First-principles data

Within DFT-r2SCAN, Ca2Mg3Pt2Sn (Cm) is found to have a DOS at EF of 0.41 per eV per atom.